Compound; Case; Functional; Remark; Saddle-point energy relative to the isolated reactants [eV]; Activation energy from the adsorbed state [eV]; Change in transition-state energy due to the inhibitor (inhibited − uninhibited, most favorable site on each) [eV]
clean C54-TiSi2(001) surface; "reaction Ru(tmm)(CO)3 → Ru(tmm)(CO)2* + CO* (Ru(tmm)(CO)3 = tricarbonyl(trimethylenemethane)ruthenium) at a full inhibitor layer of aniline (bound by aniline → C6H6N* + H*; 4.5 per nm²), simulation cell cross-section 1.57 nm²"; rev-vdW-DF2//r2SCAN+rVV10; "not checked against measurements; from a constrained structure, not a true saddle; the inhibitors move aside, over an unknown barrier; the slab has a lower form"; 4.24; 4.58; 6.50